Calculated properties

crystal & theory & remark & insulator density [g/cm³] & insulator's optical permittivity \\
\hline
interface between a-Ta0.6Y0.4O2.1 and GaN & r2SCAN & a learned potential made the glass & 6.643 & 3.876 \\
amorphous Hf0.6Ga0.4O1.8 on monolayer WS2 & r2SCAN & a learned potential made the glass; this method failed its lab check & 7.427 & 3.789 \\
interface between a-Si0.8Be0.2O1.8 and GaN & r2SCAN & a learned potential made the glass & 2.295 & 2.217 \\
interface between a-Zr0.7La0.3O1.85 and 4H-SiC & r2SCAN & a learned potential made the glass & 5.411 & 4.270 \\
interface between a-Mg0.9Hf0.1O1.1 and 1L WSe2 & r2SCAN & a learned potential made the glass; this method failed its lab check & 3.921 & 3.063 \\
interface between a-Ta2O5 and InGaAs2 & r2SCAN & a learned potential made the glass; this method failed its lab check & 6.855 & 3.909 \\
interface between a-Ti0.6Ta0.4O1.89N0.21 and GaN & r2SCAN & a learned potential made the glass & 4.988 & 4.673 \\
interface between a-Ta0.6Ti0.4O1.67N0.42 and GaN & r2SCAN & a learned potential made the glass & 6.099 & 4.969 \\
interface between a-In2O3 and 1L WSe2 & r2SCAN & a learned potential made the glass; this method failed its lab check & 6.756 & 4.664 \\
interface between a-SiO2 and Ga2AsSb & r2SCAN & a learned potential made the glass; this method failed its lab check & 2.308 & 2.179 \\
interface between a-Al0.6P0.4O1.9 and InGaP2 & r2SCAN & a learned potential made the glass; this method failed its lab check & 2.284 & 2.168 \\
interface between a-Hf0.7Nb0.3O1.84N0.2 and InGaAs2 & r2SCAN & a learned potential made the glass; this method failed its lab check & 7.185 & 4.463 \\
interface between a-Zr0.7Ti0.3O1.45N0.36 and Si & r2SCAN & a learned potential made the glass; this method failed its lab check & 4.899 & 5.354 \\
interface between a-Sr0.8Ti0.2O1.2 and GaN & r2SCAN & a learned potential made the glass & 4.059 & 3.249 \\
interface between a-Ta0.8Si0.2O2.4 and 4H-SiC & r2SCAN & a learned potential made the glass & 5.879 & 3.492 \\
interface between a-Si0.8Ca0.2O1.31N0.33 and GaN & r2SCAN & a learned potential made the glass & 2.523 & 2.580 \\
amorphous Si0.9B0.1O0.78N0.78 on 4H-SiC & r2SCAN & a learned potential made the glass & 2.433 & 2.861 \\
amorphous P1O2.14N0.24 on GaN & r2SCAN & a learned potential made the glass & 1.888 & 2.033 \\
interface between a-Si0.6Ta0.4O1.89N0.21 and 4H-SiC & r2SCAN & a learned potential made the glass & 4.158 & 2.852 \\
interface between a-SnO2 and 4H-SiC & r2SCAN & a learned potential made the glass & 6.070 & 4.115 \\
interface between a-Y0.7Ta0.3O1.31N0.33 and 1L MoS2 & r2SCAN & a learned potential made the glass; this method failed its lab check & 6.210 & 4.435 \\
amorphous La0.5Si0.5O1.07N0.46 on GaN & r2SCAN & a learned potential made the glass & 4.672 & 3.770 \\
interface between a-P0.9B0.1O2.4 and 4H-SiC & r2SCAN & a learned potential made the glass & 1.824 & 1.927 \\
amorphous Si0.6Nb0.4O2.2 on 4H-SiC & r2SCAN & a learned potential made the glass & 2.787 & 2.722 \\
interface between a-Zr0.6Al0.4O1.8 and InSb & r2SCAN & a learned potential made the glass; this method failed its lab check & 4.509 & 3.832 \\
interface between a-DyLaO3 and 1L MoS2 & r2SCAN & a learned potential made the glass; this method failed its lab check & 6.925 & 3.981 \\
interface between a-Si0.5Y0.5O1.5N0.17 and 4H-SiC & r2SCAN & a learned potential made the glass & 3.872 & 3.177 \\
interface between a-Ga0.9Hf0.1O1.55 and InP & r2SCAN & a learned potential made the glass; this method failed its lab check & 5.548 & 3.504 \\
interface between a-Al0.5Hf0.5O1.27N0.32 and InSb & r2SCAN & a learned potential made the glass; this method failed its lab check & 6.585 & 3.885 \\
interface between a-Mg0.8B0.2O1.1 and GaN & r2SCAN & a learned potential made the glass & 2.734 & 2.689 \\
amorphous Dy0.6Ba0.4O1.3 on 4H-SiC & r2SCAN & a learned potential made the glass & 6.763 & 3.646 \\
amorphous B2O3 on GaN & r2SCAN & a learned potential made the glass & 1.553 & 1.930 \\